First-principles data

1. tBuCOOH adsorbed on α-cristobalite SiO2(101) with 4.9 single silanols per nm², adsorbed without dissociation, 0.61/nm²: r2SCAN+rVV10 (remark: this method missed its lab check) energy of adsorption, negative when adsorption is favorable -1.06 eV
2. a free-standing (001) film of 6 cation layers cut from monoclinic (P21/c) HfO2, 2×1 cell, bare, doped with 2 Y for Hf and 1 O vacancy per 53 Å² cell, dopants in the second cation layer: PBEsol on r2SCAN+rVV10 geometries (remark: not checked against measurements; includes a move of the O vacancy to the surface) E_sol vs. Y₂O₃ (bixbyite, consumed) and HfO₂ (monoclinic, released) 0.320 eV per Y, ΔE_vac(doped) − ΔE_vac(undoped) with ΔE_vac taken as dopant-side face minus far face -1.05 eV
3. pair of neutral He and Ca atoms in vacuum, lowest-energy state found, with respect to the isolated atoms: scalar-relativistic r2SCAN (remark: not checked against measurements) interatomic potential energy U(r) at r = 1.2 Å 8.738 eV, interatomic potential energy U(r) at r = 1.3 Å 6.022 eV, interatomic potential energy U(r) at r = 1.4 Å 4.162 eV, interatomic potential energy U(r) at r = 1.5 Å 2.907 eV, interatomic potential energy U(r) at r = 1.6 Å 2.068 eV, interatomic potential energy U(r) at r = 1.8 Å 1.143 eV
4. H₃PO₄-promoted Si–N hydrolysis of the silicon nitride model cluster Si(NH₂)₃-NH₂ in water, 1 M etchant, 3 more waters treated explicitly, associative channel: ωB97M-V/C-PCM//B3LYP-D4 (remark: this method missed its lab check; in ωB97M-V/SMD it lies below a neighboring minimum, so is no barrier from that side) ΔG‡ of TS3 (step with 2 H transfers) with respect to the separated reactants at 25 °C -2.6 kJ/mol
5. molybdenum disilicide, [11̄1]-oriented step edge on the (110) face, C11b structure, unreconstructed, one layer high, from the vicinal (3 2 -1) surface with terraces 9.8 Å wide, lowest-energy edge termination in PBEsol at midway chemical potentials, whose least coordinated atom is Si with 5 neighbours, stoichiometric, for the Mo atom with 8 neighbours within 3.13 Å: DFT-PBEsol outward relaxation perpendicular to the vicinal surface relative to the bulk-terminated position -0.11 Å, average change from bulk in the lengths of bonds to neighboring atoms -1.3 %, centre of the occupied d band (ε_d − E_F) -2.41 eV
6. gaseous SiCl2I, name: dichloroiodosilyl radical: PBE0-D3(BJ)//ωB97X-D3(BJ) adiabatic ionisation potential (AIP) 7.69 eV
7. Al-O bond scission in Al(OH)₂(H₂O)-OSi(OH)₃ (Al silicate cluster model) by aqueous HF in the presence of H₃O⁺, with 3 extra waters treated explicitly, 1 mol L⁻¹ preassembled etchant, metal first coordinates the incoming group: ωB97M-V/SMD//B3LYP-D4 (remark: this method missed its lab check; includes the metal's uptake of water; the metal may hold too few waters; forms with a further bridge, which can be much lower, were left out) relative Gibbs energy of the post-reaction complex (25 °C, separated reactants as zero) -41.6 kJ/mol
8. reaction Ir(acac)(CO)2* → Ir(acac)(CO)* + CO* on Ir(111) precovered with 6.2 CH3 per nm², 1.61 nm² cell, acac: acetylacetonate: harmonic transition-state theory on r2SCAN+rVV10//rev-vdW-DF2 (remark: the same calculation in rev-vdW-DF2 missed its lab check on clean surfaces' barriers; may be too fast, as any rise to the separated fragments isn't counted) log10(k_1/s⁻¹), forward step, T = 200 °C 8.5, log10(k_1/s⁻¹), forward step, T = 300 °C 9.3, log10(k_1/s⁻¹), forward step, T = 400 °C 9.9, log10 of the reactive sticking probability at 300 °C, assuming no blocking by the layer 0.0
9. W(110) with 0.9 Cl/nm² on the terrace, etch step *WOCl + *Cl → WOCl2(g) (the W is an adatom, and takes Cl from the terrace), 1.13 nm² surface cell: transition-state theory on RPBE//r2SCAN+rVV10 (remark: not checked against measurements; a higher saddle may lie on the way; a lower path may exist; the products lie above the transition state) log10 of the first-order rate constant k (s⁻¹) for crossing the barrier at 25 °C -6.5, log10 of the first-order rate constant k (s⁻¹) for crossing the barrier at 250 °C 1.9, log10 of the first-order rate constant k (s⁻¹) for crossing the barrier at 600 °C 6.4
10. Ag2ScAl in Fm-3m, (111) top surface, current in that plane and perpendicular to [10-1], single crystal with fully diffuse surfaces: r2SCAN + a Boltzmann size-effect model (remark: not checked against measurements; its bulk resistivity comes from a calculation that missed its lab check) ρ_film (5 nm, 295 K) 36.0 μΩ cm, ρ_film (10 nm, 295 K) 26.4 μΩ cm, ρ_film (20 nm, 295 K) 21.5 μΩ cm
11. gas-phase abstraction Rh(cod)Cp + H → Rh(cyclo[CH2CH2CHCHCH2CHCHCH])Cp + H2, cod: 1,5-cyclooctadiene: ωB97X-D3(BJ) molar reaction entropy Δ_rS at T = 298 K and p = 1 bar 26.9 J/(mol K), ΔZPE_rxn -11.1 kJ/mol
12. the transition state of the gas-phase reaction Hf(CH3)2Cp2 + SiF(OH)(OSiH3)2 → Hf(OSiF(OSiH3)2)(CH3)Cp2 + CH4, singlet path; second reactant: a molecular model of a silanol beside a fluoride; surface modeled: silica: ωB97X-D3(BJ) modulus of the imaginary frequency ω‡ 333 1/cm, bond length d_Hf–H of the additional bond between the two reacting species 2.27 Å, bond order (Mayer) of the additional Hf···H bonding interaction between the reactants 0.14, q_Hirshfeld (first reactant fragment) 0.05 e
13. t-phase HfO₂ (P42/nmc) with 6.25% Gd (cation-site basis) and 1.56% compensating O vacancies (O-site basis), Hf₃₀Gd₂O₆₃ SQS supercell, one configuration, matched to the polar phase's (001) plane at -3% biaxial strain, own lowest-energy orientation: r2SCAN+rVV10 (remark: not checked against measurements) mean high-frequency relative permittivity 4.74
14. gaseous NHF2⁻, doublet, in loosely held pieces, anion of: difluoroamine: ωB97X-D3(BJ) interatomic distance d(N-H) 1.116 Å, d_min(N–F) 1.401 Å
15. Ti(CH3NCH2) adsorbed on Si/Ti-terminated C54-TiSi2(131) (axes a < b < c): RPBE//rev-vdW-DF2 (remark: the same calculation in rev-vdW-DF2 missed its lab check) energy of formation from Ti(s), CH₄(g), NH₃(g) and H₂(g) 1.79 eV
16. gas-phase dissociative ionization e⁻ + Al(iPr)2 → Al(iPr) + iPr⁺ + 2 e⁻: ωB97M-V//ωB97X-D3(BJ) (remark: not checked against measurements) minimum energy thermochemically required for the reaction at 0 K 8.58 eV